First-principles data

Calculations on one H atom filling a monovacancy 4.5 Å beneath the Pd(111) surface (vacancy formation included, H at the side of the vacancy) with rev-vdW-DF2 yield a H height above the topmost atoms of the clean surface of -3.15 Å, a H displacement from the ideal lattice site of 1.36 Å, a distance between H and the closest Pd atom of 1.79 Å, a Bader net atomic charge Q(H) of 0.00 e and a largest atomic displacement in the host lattice of 0.08 Å.
With HSE06 on r2SCAN geometries, we obtain for a recoiling Ga atom in GaN (P63mc) (wurtzite structure, bonded to 4 N, 192-atom cell at 0 K, kicked about 3° off [0001], 3° from pointing at a bonded neighbour, on a line that passes 0.1 Å from the N atom 1.9 Å ahead, one trajectory after a recoil of 42.8 eV) (remark: not checked against measurements) an E_stored (relaxed defect configuration) of 7.98 eV.
With PBEsol on HSE06 geometries, we obtain for the N-vacancy pair (N_{O}–V_{In}) in c-In₂O₃ (charge 0, spin 1, on the In site with 6 O at a mean 2.19 Å, about C1 symmetry, nucleus: In with 5 O at 2.12 to 2.16 Å, 3.42 Å from the atom with the most spin) a NQCC of ¹¹⁵In of 238 MHz and a spin density integrated over the atom's Voronoi cell of 0.014 electrons.
Calculations on diffusion of the interstitial F in bulk RuAl with PBEsol (remark: the same calculation in r2SCAN missed its lab check) yield a migration energy of 0.12 eV.
Calculations on Ca on the Sn site in cassiterite (SnO₂) (overall spin moment 3 μB when the defect charge is +1, 2 μB when it is 0) with DD-r2SCAN (remark: the spin is unsure; such values missed their lab check) yield a vertical transition energy for radiative electron capture, initial charge state +1 of 1.73 eV and a vertical excitation energy from the VBM to the defect level, initial charge state +1 of 2.26 eV.
With HSE06, we obtain for Al on Ti's site next to Y on Ti's site in anatase TiO2 (I41/amd) (charge -1, spin 1/2, about Cs symmetry, nucleus: Y with 6 O at 2.12 to 2.34 Å, part of the defect, 2.34 Å from the atom with the most spin) (remark: this charge is never the stable one; the isotropic part lacks core polarization) an A_iso(⁸⁹Y) of 5.03 MHz and an anisotropic ⁸⁹Y hyperfine parameter b (A∥ = a + 2b) of -0.51 MHz.
Calculations on the reaction Hf* + F* + H2O(g) → Hf(OH)* + HF(g) at a top Hf atom (originally bonded to 6 F; already out on the surface, 6.3 Å from its lattice site) on fluorinated monoclinic HfO2(-111), with 18.3 F per nm² (in a rebuilt form of the surface, 1.31 nm² cell) with r2SCAN+rVV10 (remark: not checked against measurements; the surface has many rebuilt forms, and lower ones may exist; the surface is metastable, as it has a lower form) yield a reaction energy of the ligand's uptake of 0.27 eV.
With RPBE on rescaled r2SCAN geometries, we obtain for a free-standing (110) nanofilm (thickness 1.14 nm) of tetragonal WSi₂ (I4/mmm) (5 atomic planes, ordered array of 5.6 H adatoms per nm² on the upper surface, at 300 K, current flow in the [11̄1̄] direction) (remark: not checked against measurements) a ballistic Landauer conductance per width of 6.35 G₀/nm, a conductance per unit cross-section in the ballistic limit of 0.429 ×10¹⁵ S/m², a ratio of ballistic conductance per cross-sectional area to that of the bulk of 2.69, a ratio of electrical conductivity to that of the bulk for a common constant relaxation time of 1.40 and a ballistic conductance relative to the clean film along the same crystal direction of 1.01.
With r²SCAN, we obtain for an O atom (bonded to 2 In and 1 Ga; to 3 In and 1 Ga without the defect; 3.07 Å from the defect) at an O vacancy (charge +2; the missing O was bonded to 3 In and 1 Ga; nearest metals In at 2.0 Å, In at 2.1 Å, Ga at 2.3 Å, In at 2.5 Å and Ga at 3.3 Å) in a-InGaO (In:Ga = 1:1) (remark: such values missed their lab check; a learned potential made the glass) a ¹⁷O quadrupolar coupling constant C_Q of 5.16 MHz and an electric field gradient asymmetry parameter of 0.49.
Calculations on interstitial H in amorphous In-Ga-Zn oxide (In:Ga:Zn = 1:1:4) (156-atom sample no. 2) with HSE06 (relaxed in HSE06) + transition-state theory with r2SCAN prefactors (remark: a learned potential made the glass; the activation energy is too high, to judge by measurements) yield a log10 of the Arrhenius prefactor of the diffusivity in cm²/s for charge +1 between 100 and 400 °C of -1.0.
With r2SCAN+rVV10, we obtain for a free-standing (001) film of 5 cation layers cut from β (C2/m) Ga2O3 (indexed on a 12.2 × 3.0 × 5.8 Å cell, bare) (remark: not checked against measurements; the k-mesh can miss a band edge) an IP (surface with the higher vacuum level) of 8.34 eV and an EA (higher-vacuum-level surface) of 6.61 eV.
With HSE06 ΔSCF, we obtain for a Ga atom (bonded to 3 N at 1.91 to 1.93 Å and 1 S at 2.23 Å; bonded to the added S; 1.7 Å into the GaN from the interface at the N face (000-1) of GaN) at an N dangling bond (backed by three Ga) with S in place of the N (charge +1; spin moment 1 μB; 0.6 Å into the GaN from the interface at the N face (000-1) of GaN) in a stack of Al₂SiO₅/GaN(0001) stack (remark: atoms' shifts narrowly missed their lab check; one small model of the interface; the mean of any spin-split line; its carriers may lie in a trap of the stack's own) a Ga 2p core-level shift relative to the same atom in the defect-free structure of 0.54 eV.
With HSE06, we obtain for H interstitial near the Si(111) interface with Si₃N₄ (d = 2.4 Å into Si from interface 2, 1-fold Si coordination for q = +1, 1-fold for q = -1) (remark: one site in one model; one charge is only metastable; this method missed its lab check) an ε(+1/-1) − E_VBM, a-Si₃N₄ of 2.71 eV and a conduction band minimum of amorphous Si₃N₄ minus the (+1/-1) charge transition level of 1.74 eV.
With HSE06 ΔSCF on r2SCAN geometries, we obtain for O on S's site next to W on Mo's site in 2H-MoS2 (P63/mmc) (2H polytype, at the measured lattice, charge 0, atom: W with 1 O at 2.05 Å and 5 S at 2.39 to 2.41 Å, part of the defect) (remark: such values missed their lab check, which had only other elements) a W 4f core-level shift with respect to W_Mo in the 0 charge state of 0.28 eV.
Calculations on Sc on Al's site in alpha-Al2O3 (R-3c) (net spin 1 μB at charge +1 and 0 μB at charge 0) with HSE06 yield a configuration-coordinate difference ΔQ between the q = +1 and q = 0 equilibrium geometries of 1.90 amu^½ Å and a largest single-atom relaxation between charge states +1 and 0 of 0.27 Å.
Calculations on the reaction Rh(CH2CHCHCH2)(Cp)* → Rh(CH2CHCHCH)(Cp)* + H* on Rh(111) with harmonic transition-state theory on RPBE//rev-vdW-DF2 (remark: an adsorbate's ring lies on the surface, and has nearly left its metal; DFT didn't follow the whole path) yield a log10 of the rate constant of the forward reaction in s⁻¹ at 200 °C of 4.3, a log10 of the rate constant of the forward reaction in s⁻¹ at 300 °C of 5.7 and a log10 of the rate constant of the forward reaction in s⁻¹ at 400 °C of 6.7.